Simulation summary

compound & space group & system & functional & remark & result \\
\hline
the gas-phase dissociative electron attachment e⁻ + Te(NH2)(OtBu) → Te(OtBu)⁻ + NH2 & - & - & B2GP-PLYP-D3(BJ)//ωB97X-D3(BJ) & not checked against measurements & reaction threshold energy from thermochemistry at 0 K 0.58 eV \\
amorphous In-Zn oxide (In:Zn = 2:1) & - & O atom (bonded to 4 In at 2.08 to 2.37 Å), defect-free, quenched sample 3 & r2SCAN with semicore states & such values missed their lab check; a learned potential made the glass & NQCC C_Q for ¹⁷O -2.35 MHz \\
amorphous InGaZnO4 (cooled at 3 K/ps) & - & Zn atom (bonded to 4 O; 3.89 Å from the defect) at an O vacancy holding one H (charge -1; as H on metal; the missing O was bonded to 2 In and 2 Zn; nearest metals In at 1.7 Å, Zn at 1.9 Å, In at 2.1 Å, Zn at 2.4 Å and Ga at 3.4 Å) & r2SCAN & not checked against measurements; a learned potential made the glass; it may ionize in a larger cell; metals trap two of the electrons, and in HSE06 such forms are almost never as stable as charge +1; without the cell's charged background, about 0.2 eV higher per unit of positive charge; with the core hole its sign may differ & Zn 1s XPS binding energy shift (initial-state approximation) referenced to the mean of all Zn sites in the defect-free film -0.20 eV; initial-state zinc 1s core-electron binding energy minus that of the same atom without the defect -0.46 eV \\
In & I4/mmm & bct structure, (011) plane sheared toward [100], with the other stresses relaxed & r2SCAN & in r2SCAN the structure is unstable, or nearly so, even before it's strained & energy increase ΔE relative to the unsheared crystal at 1.4% shear strain 0.1 meV atom⁻¹; energy increase ΔE relative to the unsheared crystal at 3.5% shear strain 0.6 meV atom⁻¹; energy increase ΔE relative to the unsheared crystal at 5.2% shear strain 1.3 meV atom⁻¹; energy increase ΔE relative to the unsheared crystal at 6.1% shear strain 1.7 meV atom⁻¹; energy increase ΔE relative to the unsheared crystal at 7% shear strain 2.1 meV atom⁻¹; energy increase ΔE relative to the unsheared crystal at 7.4% shear strain 2.3 meV atom⁻¹ \\
gaseous Cu(acac)(NMe3)⁺ & - & doublet, cation of: (acetylacetonato)(trimethylamine)copper & ωB97X-D3(BJ) & - & energy of zero-point vibrations 6.491 eV \\
hexagonal La2O3 & P-3m1 & Cr(La) center, charge 0, spin 3/2, about Cs symmetry, nucleus: O with 1 Cr at 1.86 Å and 3 La at 2.37 to 2.39 Å, 1.86 Å from the atom with the most spin & DD-PBE0 on HSE06 geometries & - & a_iso(¹⁷O) 1.12 MHz; anisotropic ¹⁷O hyperfine coupling constant b (A∥ = a + 2b) 3.56 MHz; quadrupolar coupling constant χ of oxygen-17 -3.45 MHz; local spin population from Voronoi analysis 0.036 electrons \\
Cu substituting for Al at the coincidence interface of NiAl(110) with bcc Ta(110) & - & one solute atom per 0.70 nm², matched at 2:3 surface cells, rotated by 0°, Ta strained by 0.1% and 0.1% & PBEsol & not checked against measurements; an idealized interface, with no sites tried inside the Ta & segregation energy at the most stable site, relative to a substitutional site in bulk NiAl (negative = favorable segregation) -0.11 eV \\
Si-I & - & (F(i) + S(Si)) complex, net magnetization 0 μB (q = +1), 1 μB (q = 0) & r2SCAN & it has rearranged away from the named sites; depends on the cell's size; such values missed their lab check & free-to-bound emission linewidth at 0 K (hole capture in charge state 0) 0.05 eV \\
one Cd atom on free-standing monolayer 1H-MoTe2 with O in place of one Te of the upper face & - & - & r2SCAN+rVV10 & this method missed its lab check & Eb at the lowest-energy site, relative to the free atom (positive = bound) 0.62 eV; ETS (through-sheet penetration, free atom = 0) 2.50 eV; lowest-energy-site energy with respect to bulk cadmium 0.71 eV; relative energy of the pass-through transition state (zero: Cd atom in its bulk) 3.83 eV; lowest-energy-site energy with respect to an adatom on the pristine monolayer -0.37 eV; energy relative to an adatom on the pristine sheet at the transition state for passing through 2.75 eV \\
Ag2Ca & Imma & - & TASK & not checked against measurements & ballistic conductance per unit area across the (111) plane 0.522 ×10¹⁵ S/m²; mean ballistic G/A, averaged over all planes 0.489 ×10¹⁵ S/m² \\
gas-phase ion-pair formation e⁻ + B(iPr)3 → B(iPr)2⁺ + iPr⁻ + e⁻ & - & - & PBE0-D3(BJ)//ωB97X-D3(BJ) & not checked against measurements & reaction threshold energy from thermochemistry at 0 K 10.01 eV \\
the aqueous cleavage of the B-O bond of BF2-OSi(OH)3 (a cluster model of borosilicate glass) by HO2⁻ (keeping its O-O bond) & - & 3 further explicit waters, etchant at 1 mol/L, associative path & r2SCAN-D4/SMD//B3LYP-D4 & this method missed its lab check; no saddle was found, so a constrained structure stands in for it & Gibbs free energy of the first transition state (B-O bond formation and 2 H transfers) relative to the separated reactants at 25 °C -18.2 kJ/mol; G(TS3, B-O breaking) − ΣG(isolated reactants) at 25 °C -10.1 kJ/mol \\
sinoite (Si2N2O) & - & (N(O) + N(O)) complex, charge -1, spin 1/2, about Cs symmetry, nucleus: Si with 1 O at 1.62 Å and 3 N at 1.72 Å, 4.17 Å from the atom with the most spin, mean of 2 alike & DD-PBE0 on HSE06 geometries & this charge is never the stable one & local spin population from Voronoi analysis 0.003 electrons \\
vitreous La2Hf2O7 & - & reaction La-O + HF → La-F + H-O of one molecule with one La-O bond, site: one bond selected for low TS energy, length: 2.43 Å, attacked La neighbours: 5 O, leaving O neighbours: 1 Hf + 2 La, angles to the bond at O: 118°, 129° & rev-vdW-DF2 on r2SCAN+rVV10 geometries & the same calculation in r2SCAN+rVV10 missed its lab check on reaction energies; a learned potential made the glass; other bonds change too; the search is unsure in glasses with a metal; the molecule falls apart with no barrier; the attacked bond doesn't fully break & energy of the product minus that of the free molecule plus the empty glass -1.59 eV \\
a-GaZnO (Ga:Zn = 1:2) & - & Zn atom (bonded to 4 O; 2.67 Å from the defect) at interstitial H (charge -1; as a hydroxyl; nearest metals Ga at 2.5 Å, Zn at 2.6 Å, Ga at 2.7 Å, Zn at 2.7 Å and Zn at 2.7 Å) & HSE06 on r2SCAN geometries & such values missed their lab check; a learned potential made the glass; metals trap two of the electrons, and in HSE06 such forms are almost never as stable as charge +1 & C_Q (e²qQ/h) of ⁶⁷Zn 26.7 MHz \\
clean Al0.25Ga0.75N(0001) with N adatoms & - & reaction 2 N (adatoms) → N2(g) (desorption of a group V dimer) at two adatoms in neighbouring hollows (bare N and bare N), not counting the cost of moving one adatom there from the 2×2 pattern, 1.04 nm² cell & r2SCAN+rVV10 & one random arrangement of the alloy & zero-point correction to ΔE_rxn, to the separated products -0.09 eV \\
m-ZrO2 & - & (H(i) + Y(Zr)) complex, charge -1, spin 1/2, about C1 symmetry, nucleus: Zr with 7 O at 2.03 to 2.29 Å, 3.32 Å from the atom with the most spin & HSE06 & hardly checked against measurements for such a metal; this charge is never the stable one; much of the isotropic part may be the PAW potential's error; the isotropic part is numerically unsure by about 3 MHz; the orbital term is left out, and may be large; the isotropic part lacks core polarization & isotropic hyperfine parameter a for zirconium-91 8.86 MHz \\
hydrogenated a-Si containing 10 atomic percent hydrogen (represented by H12Si108) & - & reaction Si-H + H2S → Si-SH + H2 of one molecule with one Si-H bond, chosen typical bond 1.49 Å, attacked Si 2×H + 2×Si, leaving H 1×Si & r2SCAN on r2SCAN+rVV10 geometries & barely checked against measurements; a learned potential made the glass; probably about 0.2 eV too low, to judge by coupled cluster on molecules & reaction barrier measured from the molecule's most stable state beside the bond 1.43 eV \\
C & Fd-3m & Mg(C) center, net magnetization 3 μB (q = +1), 2 μB (q = 0) & HISS & such values missed their lab check & vertical emission energy for radiative electron capture at charge state +1 4.21 eV; E_abs for electron photoemission to the conduction band from q = 0 (vertical) 4.62 eV; vertical emission energy for radiative hole capture at charge state 0 1.40 eV; vertical photoionisation energy for hole release from charge state +1 1.80 eV \\
silicon-rich a-SiN:H ([H] = 13 at.%, cell composition Si52N56H16) & - & reaction Si-N + HCl → Si-Cl + H-N of one molecule with one Si-N bond, at one 1.73 Å bond picked as typical, with the attacked Si bonded to 1 H, 2 N and 1 Si, and the leaving N to 3 Si at angles of 108° and 127° to the bond & transition-state theory on r2SCAN+rVV10 & not checked against measurements; the glass is a bond-switching model; the highest of 2 saddles; rough, as the saddle's unstable mode wasn't resolved; the attacked bond doesn't fully break; a higher saddle may lie on the way; no tunnelling or back reaction & pre-exponential factor including the ZPE term at 25 °C (log10 of the value in s⁻¹) 10.8; log10 of the first-order rate constant in s⁻¹ at 400 °C for a molecule adjacent to the bond -1.6; decadic logarithm of the rate in s⁻¹, normalised per bond, with the dissolved molecules in equilibrium with 1 bar of gas at 400 °C -5.7; pre-exponential factor including the ZPE term at 400 °C (log10 of the value in s⁻¹) 11.5; log10 of the first-order rate constant in s⁻¹ at 900 °C for a molecule adjacent to the bond 4.1; decadic logarithm of the rate in s⁻¹, normalised per bond, with the dissolved molecules in equilibrium with 1 bar of gas at 900 °C -1.1 \\
the gas-phase ligand exchange MoH(O)2I + SiH4 → MoH2(O)2 + SiH3I & - & - & PBE0-D3(BJ)//ωB97X-D3(BJ) & not checked against measurements; the saddle lies below the separated products & enthalpic barrier at 298 K from infinitely separated reactants along the singlet reaction path 66.3 kJ/mol \\
amorphous phase of In-Ga-Zn-O with 5:1:6 cation stoichiometry & - & O atom (neighbours Zn at 1.89 Å (which has 4 O), Ga at 1.95 Å (5 O), In at 2.14 Å (5 O); 2.35 Å from the defect) at interstitial H (charge -1; as H on metal; nearest metals Zn at 1.6 Å, In at 2.0 Å, Zn at 2.4 Å, Zn at 2.6 Å and Zn at 3.2 Å) & r2SCAN & not checked against measurements; a learned potential made the glass; usually not the lowest form at this charge; includes a lasting rearrangement of the glass; without the cell's charged background, about 0.2 eV higher per unit of positive charge; with the core hole its sign may differ & O 1s XPS binding energy shift (initial-state approximation) referenced to the mean of all O sites in the defect-free film -0.73 eV; initial-state oxygen 1s core-electron binding energy minus that of the same atom without the defect -1.16 eV \\
Ge4SeS3 & P-1 & interstitial Pd, an ordered alloy & HSE06 & a lower state may be missing; less sure for a partly filled d or f shell; a charge may not be stable; this method missed its lab check & ε(2+/+) − Ev 0.29 eV; Ec − ε(2+/+) 1.35 eV; ε(+/0) − Ev 0.36 eV; Ec − ε(+/0) 1.28 eV \\
Ge on Ga's site with added H near the interface of Al2O3 on GaN(0001) & - & 3.5 Å from the Al2O3/Ga-face GaN(0001) interface (interface 1), on the GaN side & HSE06 & one site in one model & net spin magnetic moment in charge state 0 0.00 Bohr magnetons \\